Simulation summary

- Hf/N-terminated HfN(100) with adsorbed cyclo-C(CH₃)CH₂CH₂CH₂CH: r2SCAN+rVV10//rev-vdW-DF2 (remark: the same calculation in rev-vdW-DF2 missed its lab check on binding energies) harmonic free energy of adsorption at 10 Pa (200 °C) -0.22 eV, harmonic free energy of adsorption at 10 Pa (300 °C) 0.07 eV, harmonic free energy of adsorption at 10 Pa (400 °C) 0.35 eV
- S substituting for Ni at the coincidence interface of Si-terminated NiSi₂(111) with Ta-terminated WC-type TaN(0001), one solute atom per 0.88 nm², matched at 7:12 surface cells, rotated by 10.9°, TaN strained by -1% and -1%: RPBE (remark: the same calculation in r2SCAN missed its lab check; an idealized interface, with no sites tried inside the TaN; the conductor would break within itself first) Rice-Wang change in the work of separation per solute atom (negative if embrittling) (solute on the TaN fracture surface) -3.29 eV
- bare GaN (101̄0) substrate, Si atom (bonded to 2 H and 2 I) of intact adsorbed SiH2I2, coverage 1.01 per nm²: r2SCAN ΔSCF on r2SCAN+rVV10 geometries (remark: not checked against measurements; at best metastable, as a reacted form is lower; less sure, as electrons probably drifted into a level that the hole pulls down) core-level Si 2p3/2 binding-energy shift (relative to Si bonded to 2 H and 2 I in gaseous SiH2I2) -0.49 eV, final-state (screening) part of the Si 2p3/2 shift (relative to Si bonded to 2 H and 2 I in gaseous SiH2I2) -1.53 eV
- gas-phase formation of YCl₂I and SiH₂ClI from YCl₃ and SiH₂I₂ via ligand exchange: ωB97M-V//ωB97X-D3(BJ) (remark: not checked against measurements) reaction enthalpy at 298 K -6.2 kJ/mol, Gibbs energy of reaction at 100 °C and 1 bar -11.0 kJ/mol, Gibbs energy of reaction at 200 °C and 1 bar -12.3 kJ/mol, Gibbs energy of reaction at 300 °C and 1 bar -13.6 kJ/mol, Gibbs energy of reaction at 400 °C and 1 bar -14.8 kJ/mol
- amorphous GaZnO_x (Ga/Zn = 5/1), Ga atom (bonded to 4 O; 2.47 Å from the defect) at interstitial H (charge -1; as a hydroxyl; nearest metals Ga at 2.4 Å, Ga at 2.5 Å, Ga at 2.6 Å, Ga at 2.6 Å and Ga at 2.9 Å): HSE06 on r2SCAN geometries (remark: such values missed their lab check; a learned potential made the glass; metals trap two of the electrons; includes a lasting rearrangement of the glass) quadrupole coupling C_Q of ⁷¹Ga -32.1 MHz
- GaP (F-43m) with Te on 3.12% of the P sites (7.7×10²⁰ cm⁻³), periodic array of neutral dopants, at the undoped r2SCAN lattice, no spin-orbit coupling: TASK on r2SCAN geometries (remark: the same calculation in HSE06 missed its lab check) calculated change in the band gap on doping (between the host-like band edges) -0.060 eV
- O interstitial near the amorphous ZrO₂/amorphous Al₂O₃ interface, 2.7 Å into the amorphous ZrO2 from interface 1, bonded to 1 Al + 1 O at charge +2, bonded to 3 Al at charge -2: hybrid DFT (HSE06) (remark: one site in one model; shallow levels aren't counted; includes a wider rearrangement of the stack; the defect moves or rebonds away from this site; its depth differs with its charge) stable charge with the Fermi level at the VBM of amorphous ZrO2 2 e, stable charge with the Fermi level at the CBM of amorphous ZrO2 -2 e
- amorphous InGaO_x (In/Ga = 1/5), O atom (bonded to 3 Ga; 1.75 Å from the defect) at an O vacancy holding two H (charge +2; as one H on metal and a hydroxyl; the missing O was bonded to 3 Ga; nearest metals Ga at 1.9 Å, Ga at 2.2 Å, Ga at 2.3 Å, In at 3.5 Å and Ga at 3.7 Å): DFT (r2SCAN) (remark: such values missed their lab check; a learned potential made the glass) quadrupole coupling C_Q of ¹⁷O 5.59 MHz, field-gradient asymmetry η 0.21